DFT results

formula & case & functional & remark & thermochemical threshold at 0 K [eV] \\
\hline
gas-phase dissociative electron attachment e⁻ + ZrEtCl2 → ZrCl2 + C2H5⁻ & - & r2SCAN-D4//ωB97X-D3(BJ) & not checked against measurements & 3.29 \\
the gas-phase ion-pair formation e⁻ + ReO2(NH2) → ReO(NH2)⁺ + O⁻ + e⁻ & - & B2GP-PLYP-D3(BJ)//ωB97X-D3(BJ) & not checked against measurements & 13.97 \\
dissociative (e,2e) reaction of gas-phase SnCl(NH$_2$)$_3$ leading to neutral Sn(NH$_2$)$_3$ and the Cl⁺ ion & - & PBE0-D3(BJ)//ωB97X-D3(BJ) & not checked against measurements & 16.82 \\
dissociative (e,2e) reaction of gas-phase SnCl$_3$(NC$_4$H$_8$) leading to neutral SnCl$_2$(NC$_4$H$_8$) and the Cl⁺ ion & ligand: pyrrolidino & PBE0-D3(BJ)//ωB97X-D3(BJ) & not checked against measurements & 16.04 \\